Crystal	System	Functional	Remark	Result
reaction TiCpCl3* + H* → TiCl3* + CpH* on N/Ti-terminated TiN(100)	-	rev-vdW-DF2	this method puts whole depositions too far uphill	reaction energy with each species adsorbed separately -0.16 eV
elementary step RhHCl2* + * → RhCl2* + H* on Rh(111)	-	r2SCAN+rVV10//rev-vdW-DF2	this method puts whole depositions too far uphill; the slab's lower magnetic state isn't used	reaction energy with each species adsorbed separately -0.18 eV
CH2C(O)CCO* + O* → CHC(O)CCO* + OH* step on the (211) surface of Ir	-	rev-vdW-DF2	not checked against measurements	reaction energy with each species adsorbed separately 0.18 eV
elementary step CCHCH2CHCCH2CH2CHO* + * → CCHCH2CCCH2CH2CHO* + H* on Ru(0001)	-	rev-vdW-DF2	not checked against measurements	reaction energy with each species adsorbed separately -0.76 eV
compacted SiO2 glass	reaction Si-O + HF → Si-F + H-O of one molecule with one Si-O bond, one site chosen for a low-lying TS, d(Si–O) = 1.65 Å, ∠Si–O–Si = 124°, 4 O on the attacked Si, 2 Si on the leaving O	PBE0-D3(BJ) on r2SCAN+rVV10 geometries	the same calculation in r2SCAN+rVV10 missed its lab check on reaction energies; the glass is a bond-switching model	net reaction energy E_rxn (reference: molecule in vacuum and empty glass matrix, negative values favorable) -0.88 eV
the reaction TiCpCl* → Ti(Cp)* + Cl* on Si-terminated TiSi(210) (axes b < c < a)	-	r2SCAN+rVV10//rev-vdW-DF2	this method puts whole depositions too far uphill	reaction energy with each species adsorbed separately 0.90 eV
Si2N2O in the amorphous state	reaction Si-O + H2 → Si-H + H-O of one molecule with one Si-O bond, local geometry of one 1.68 Å bond selected for low product-state energy: target Si linked to 3 O and 1 N, outgoing O to 2 Si with a bridging angle of 89°	r2SCAN+rVV10	this method missed its lab check on reaction energies; a learned potential made the glass; other bonds change too	net reaction energy E_rxn (reference: molecule in vacuum and empty glass matrix, negative values favorable) -0.08 eV
amorphous Si3N4 with 4.3×10¹⁴ cm⁻² NH2 and 4.3×10¹⁴ cm⁻² NH	reaction N-H* + ZrCl4 → N-ZrCl3* + HCl, 1.16 nm² surface unit cell	r2SCAN+rVV10	not checked against measurements; its edge-sharing tetrahedra may be unusually reactive; one patch of a glass that a learned potential made; the slab has a lower form	reaction energy before product desorption, relative to the separated reactants -0.90 eV; reaction energy between isolated reactants and isolated products -0.45 eV; product desorption energy 0.45 eV
scission of surface-bound Mo(CO)6 into surface-bound Mo(CO)5 and CO on Mo(111)	-	r2SCAN+rVV10//rev-vdW-DF2	this method puts whole depositions too far uphill	reaction energy with each species adsorbed separately -1.22 eV
clean tungsten (110) surface	reaction Ta(NtBu)(NMe2)3 → C10H26N4Ta* + H* (by C-H scission; Ta(NtBu)(NMe2)3 = (tert-butylimido)tris(dimethylamido)tantalum), 1.13 nm² surface unit cell	RPBE//r2SCAN+rVV10	not checked against measurements	reaction energy before product desorption, relative to the separated reactants, with the surface annealed -1.34 eV
dissociation of adsorbed cyclo[CCCH2CHCCCHCH] into cyclo[CCCHCHCCCHCH]* and H* on Al/Ir-terminated IrAl(110)	-	RPBE//rev-vdW-DF2	not checked against measurements	reaction energy with each species adsorbed separately -0.04 eV
non-crystalline Al2O3 with 7.2 surface OH groups per square nanometer	reaction WF6 → WF5* + F* at a full inhibitor layer of aniline (bound by aniline + OH* → C6H6N* + H2O; 4.5 per nm²), 1.11 nm² surface unit cell	r2SCAN+rVV10	not checked against measurements; one patch of a glass that a learned potential made; the slab has a lower form	reaction energy before product desorption, relative to the separated reactants 1.81 eV
CH4_ads → CH3_ads + H_ads on silicon-terminated tetragonal MoSi2(112)	-	optB88-vdW//rev-vdW-DF2	not checked against measurements	reaction energy with each species adsorbed separately -0.76 eV
reaction Ti(cyclo[CCHCHCHCHCH])* → Ti* + cyclo[CCHCHCHCHCH]* on Si-terminated C54-TiSi2(111)	-	r2SCAN+rVV10//rev-vdW-DF2	this method puts whole depositions too far uphill	reaction energy with each species adsorbed separately 0.90 eV
surface reaction CH3C_ads → CH3_ads + C_ads at the Al/Ni-terminated (110) surface of NiAl	-	RPBE//rev-vdW-DF2	not checked against measurements	reaction energy with each species adsorbed separately 0.91 eV
dissociation of SiHN(C(CH3)(NCH3))(CH3)* into Me-amd* and SiH* on Cu(111)	Me-amd: N,N'-dimethylacetamidinate	rev-vdW-DF2	not checked against measurements	reaction energy with each species adsorbed separately 0.33 eV